DFT results

formula	space group	case	method	result
Cd4 S6 Si1	Cc, monoclinic	[010]–[100] shear strain: +3.6%	DFT (PBEsol)	mean distance to the nearest neighbour 2.338 Å; shortest distance from S to its first shell of neighbours 2.113 Å; longest distance from S to its first shell of neighbours 2.542 Å
TiPtSi2	Pmn21	-3% biaxial strain in the (100) plane, other dimensions held	DFT (PBE)	mean distance to the nearest neighbour 2.507 Å; shortest distance from Ti to its first shell of neighbours 2.540 Å; longest distance from Ti to its first shell of neighbours 3.039 Å
GeO2	P6222	on the lattice of TiO2	DFT (r2SCAN)	mean distance to the nearest neighbour 1.802 Å; mean distance from the Ge site to its 4 nearest neighbours 1.802 Å
ZrSnTe4	-	sheet, -1% biaxial strain in its plane	DFT (PBE)	mean distance to the nearest neighbour 2.916 Å; height between the outermost atoms 3.608 Å; shortest distance from Zr to its first shell of neighbours 2.903 Å; longest distance from Zr to its first shell of neighbours 2.913 Å
K1 O6 Pb2 Sc1	Amm2, orthorhombic	in the unit cell of KScTi2O6	DFT (PBE)	mean distance to the nearest neighbour 2.057 Å; mean distance from the Pb site to its 4 nearest neighbours 2.021 Å
Cu3In5	Pm	-1.5% biaxial strain in the (001) plane, other dimensions held	DFT (PBEsol)	mean distance to the nearest neighbour 2.603 Å; shortest distance from Cu to its first shell of neighbours 2.497 Å; longest distance from Cu to its first shell of neighbours 3.279 Å
AlTaO4 (aluminum tantalate)	Cmmm, orthorhombic	[100]–[001] shear strain: +5.4%	DFT (PBE)	mean distance to the nearest neighbour 1.932 Å; shortest distance from Ta to its first shell of neighbours 1.985 Å; longest distance from Ta to its first shell of neighbours 2.001 Å
InTe (indium monotelluride)	-	free-standing 2D crystal	DFT (PBE)	mean distance to the nearest neighbour 2.851 Å; height between the outermost atoms 5.600 Å; lattice constant a 4.375 Å; mean distance from the Te site to its 3 nearest neighbours 2.883 Å
ordered W0.5Mo0.5O3	P4/n, tetragonal	ε = -2.25% along [100], all other strain components zero	DFT (PBE)	mean distance to the nearest neighbour 1.818 Å; shortest distance from W to its first shell of neighbours 1.748 Å; longest distance from W to its first shell of neighbours 1.918 Å
quartz-type gallium phosphate	-	biaxially strained by +2.4% in the (0001) plane, cell otherwise fixed	DFT (PBE)	mean distance to the nearest neighbour 1.597 Å; shortest distance from P to its first shell of neighbours 1.548 Å; longest distance from P to its first shell of neighbours 1.549 Å
ordered In0.5Ga0.5Sb	P3m1, trigonal	[1-100]–[0001] shear strain: +1.8%	DFT (PBEsol)	mean distance to the nearest neighbour 2.711 Å; shortest distance from Ga to its first shell of neighbours 2.662 Å; longest distance from Ga to its first shell of neighbours 2.704 Å
Fe2 Ni5 Pt1	Pmmm, orthorhombic	biaxially strained by -3% in the (001) plane, cell otherwise fixed	DFT (PBE)	mean distance to the nearest neighbour 2.466 Å; shortest distance from Ni to its first shell of neighbours 2.457 Å; longest distance from Ni to its first shell of neighbours 2.574 Å
Al1 Cl6 Cs2 In1	Fm-3m, cubic	in the unit cell of Cs2InAlBr6	DFT (PBEsol)	mean distance to the nearest neighbour 2.770 Å; mean distance from the Cl site to its first shell of neighbours 2.370 Å
HfGeSi2O8	I-4m2	on the lattice of HfZrSi2O8	DFT (PBEsol)	mean distance to the nearest neighbour 1.730 Å; mean distance from the Ge site to its 8 nearest neighbours 2.158 Å
C1 Li2 Sr2 Te1	Pmn21, orthorhombic	ε = +1.6% along [100], all other strain components zero	DFT (PBEsol)	mean distance to the nearest neighbour 2.529 Å; shortest distance from Te to its first shell of neighbours 2.792 Å; longest distance from Te to its first shell of neighbours 3.375 Å
ScAgSe2	R3m	on the lattice of ScAgS2	DFT (PBEsol)	mean distance to the nearest neighbour 2.475 Å; mean distance from the Se site to its first shell of neighbours 2.568 Å
Be1 Cd3 O4	I-42m, tetragonal	in the unit cell of BeZn3O4	DFT (PBEsol)	mean distance to the nearest neighbour 1.713 Å; mean distance from the Cd site to its 4 nearest neighbours 2.042 Å
trigonal Te	P3221	-4.5% uniaxial strain along [1-100], other dimensions held	PBE+D3(BJ)	mean distance to the nearest neighbour 2.919 Å; shortest distance from Te to its first shell of neighbours 2.919 Å; longest distance from Te to its first shell of neighbours 2.920 Å
Ge1 Sc2 Te4	-	free-standing 2D crystal	DFT (PBE)	mean distance to the nearest neighbour 2.862 Å; height between the outermost atoms 11.08 Å; lattice constant a 4.107 Å; mean distance from the Sc site to its 6 nearest neighbours 2.945 Å
Fe1 W1 Zn2	P4/mmm, tetragonal	in the unit cell of CrFeZn2	DFT (PBEsol)	mean distance to the nearest neighbour 2.514 Å; mean distance from the W site to its 14 nearest neighbours 2.771 Å
AgSbO3 (silver antimonate)	R-3, rhombohedral	in the unit cell of KSbO3	DFT (PBE)	mean distance to the nearest neighbour 2.105 Å; mean distance from the Ag site to its 3 nearest neighbours 2.362 Å
C7 Nb4 Ta3	C2/m, monoclinic	in the unit cell of Ta3Nb4N7	DFT (PBEsol)	mean distance to the nearest neighbour 2.175 Å; mean distance from the C site to its 6 nearest neighbours 2.191 Å
Mo1 Te8 V2 W1	P3m1, trigonal	biaxially strained by +1% in the (0001) plane, cell otherwise fixed	rev-vdW-DF2	mean distance to the nearest neighbour 2.726 Å; shortest distance from W to its first shell of neighbours 2.747 Å; longest distance from W to its first shell of neighbours 2.749 Å
Cl6 Lu1 Y1	-	free-standing 2D crystal, +1.5% equibiaxial in-plane strain	DFT (PBEsol)	mean distance to the nearest neighbour 2.589 Å; height between the outermost atoms 2.940 Å; shortest distance from Cl to its first shell of neighbours 2.583 Å; longest distance from Cl to its first shell of neighbours 2.635 Å
GeC3Si6	Cm	+2% biaxial strain in the (001) plane, other dimensions held	DFT (PBEsol)	mean distance to the nearest neighbour 1.920 Å; shortest distance from C to its first shell of neighbours 1.595 Å; longest distance from C to its first shell of neighbours 2.060 Å
SbI3 (antimony triiodide)	-	free-standing 2D crystal, -1.6% equibiaxial in-plane strain	DFT (r2SCAN)	mean distance to the nearest neighbour 3.033 Å; height between the outermost atoms 3.587 Å; shortest distance from Sb to its first shell of neighbours 3.033 Å; longest distance from Sb to its first shell of neighbours 3.033 Å
Bi1 Cu1 Mg1	F-43m, cubic	in the unit cell of MgNiBi	DFT (PBEsol)	mean distance to the nearest neighbour 2.673 Å; mean distance from the Cu site to its 8 nearest neighbours 2.673 Å
O6 Sb1 Sn2 V1	Amm2, orthorhombic	in the unit cell of Sn2SbNbO6	rev-vdW-DF2	mean distance to the nearest neighbour 1.980 Å; mean distance from the V site to its 4 nearest neighbours 1.840 Å
ordered In0.5Al0.5N	Cm, monoclinic	biaxially strained by +1.6% in the (001) plane, cell otherwise fixed	DFT (PBEsol)	mean distance to the nearest neighbour 1.977 Å; shortest distance from Al to its first shell of neighbours 1.863 Å; longest distance from Al to its first shell of neighbours 2.019 Å
Ge3 Pb1	P63mc, hexagonal	in the unit cell of SnGe3	DFT (PBE)	mean distance to the nearest neighbour 2.519 Å; mean distance from the Pb site to its 4 nearest neighbours 2.678 Å
beta-Fe2PO5	-	biaxially strained by +2% in the (001) plane, cell otherwise fixed	DFT (PBEsol)	mean distance to the nearest neighbour 1.744 Å; shortest distance from P to its first shell of neighbours 1.551 Å; longest distance from P to its first shell of neighbours 1.552 Å
ScGa2AlO6	R3	on the lattice of ScIn2AlO6	DFT (PBE)	mean distance to the nearest neighbour 2.009 Å; mean distance from the Ga site to its 6 nearest neighbours 2.153 Å